Within transition-state theory on rev-vdW-DF2//r2SCAN+rVV10 (no better than guessing on published processes), the initial uptake of tetrakis(tert-butoxo)hafnium with no inhibitor on bare Cu(111) versus 4H-SiC(0001), with one OH on each top Si atom (partial pressure of the precursor: 10 Pa) (remark: this method missed its lab check on sticking probabilities; first steps on ideal surfaces, not a film's selectivity; this approach missed its lab check on selectivity) is found to have a log10 of the uptake rate on Cu(111) over that on hydroxylated SiC (150 °C) of 5.8.